First-principles data

r²SCAN predicts that CsCdAlSe3 in P2221 has a ΔH_f of -1.10 eV per atom.

r²SCAN predicts that VTlO₃ in Pnma has a magnetic moment per atom of 0.00 μB per atom.